{"formula": "fluorine substituting for oxygen in amorphous indium gallium zinc oxide (In:Ga:Zn = 1:1:2)", "case": "parent site O, CN = 4: Zn (1.97 Å), In (2.12, 2.17, 2.30 Å)", "xc": "HISS", "remark": "a learned potential made the glass; not checked against measurements; one site in one model; includes a lasting rearrangement of the glass", "transition level (+/-) below Ec [eV]": 0.12}
{"formula": "clean Mo(110)", "case": "ordered monolayer of the carboxylic acid C7H6O2 (R-COOH → RCOO* + ½ H2, R = phenyl), packing density 3.58 molecules/nm², 1 per supercell", "xc": "rev-vdW-DF2", "remark": "this kind of calculation missed its lab check; such tilts were far too large; a carboxylate has bent over, and binds through its carbon too", "tilt angle of the tails relative to the surface normal [°]": 38}
{"formula": "gas-phase dissociative ionization e⁻ + SiMe2(SMe) → SiMe2 + SMe⁺ + 2 e⁻", "xc": "B2GP-PLYP-D3(BJ)//ωB97X-D3(BJ)", "remark": "not checked against measurements", "minimum energy thermochemically required for the reaction at 0 K [eV]": 11.87}
{"formula": "the gas-phase dissociative electron attachment e⁻ + SeEtCl → SeCl⁻ + C2H5", "xc": "CCSD(T)//ωB97X-D3(BJ)", "remark": "not checked against measurements", "minimum energy thermochemically required for the reaction at 0 K [eV]": 0.17}